Computed values

We ran PBEsol on ordered Sr2AsBr0.5I0.5 (R-3m, #166) and found that its elastic-constant Debye temperature TD is 209.5 K. When magnesium sulfate (Pmn21, #31) is calculated with r²SCAN, the elastic-constant Debye temperature TD is 612.8 K. When InGa4As5 (Imm2) is calculated with PET-OMat-S (machine-learned potential), the elastic-constant Debye temperature TD is 288.9 K. When ordered Ti2Mo0.5W0.5Al3 (C2/m, #12) is calculated with HSE06, the elastic-constant Debye temperature TD is 469.4 K. We ran PBEsol on ZrSi2O6 (P-31m, #162) and found that its elastic-constant Debye temperature TD is 860.1 K. When Nb2Ni3 (Immm, #71) is calculated with PBEsol, the elastic-constant Debye temperature TD is 398.8 K. When YIrH6 (R-3m, #166) is calculated with rVV10, the elastic-constant Debye temperature TD is 407.2 K. We ran GAM on PbSnSSe (P2/m, #10) and found that its elastic-constant Debye temperature TD is 219.8 K. When ordered Rb1.5K0.5S (P-4m2, #115) is calculated with PBEsol, the elastic-constant Debye temperature TD is 174.4 K. When Na8Se3O (Pm-3m, #221) is calculated with PET-OMAD-S (machine-learned potential), the elastic-constant Debye temperature TD is 263.5 K. When SrCaNBr (P-3m1, #164) is calculated with SG4, the elastic-constant Debye temperature TD is 330.2 K. We ran PET-OMAD-S (machine-learned potential) on GaB4P4Sb (Imm2, #44) and found that its elastic-constant Debye temperature TD is 615.8 K.